a-InGaZnO4 (low density, 5.53 g/cc), In atom (neighbours O at 2.07, 2.10, 2.27, 2.39 and 2.44 Å; nearest metal Zn at 3.14 Å; 2.1 Å from the defect) with the most spin in its sphere at an O vacancy with one H 2.1 Å away (charge 0; as H on metal; the missing O was bonded to 2 In and 1 Zn; the metals nearest to the vacant site are In at 2.1 Å, In at 2.1 Å, Zn at 2.4 Å, Zn at 3.6 Å and Zn at 3.6 Å) / DFT (r2SCAN) (remark: a learned potential made the glass; the structure isn't a minimum in HSE06; it may ionize in a larger cell; this form is never the stable one in HSE06) / net s spin on the atom (in its PAW sphere) 0.108 electrons / net p spin on the atom (in its PAW sphere) 0.059 electrons / net d spin on the atom (in its PAW sphere) 0.003 electrons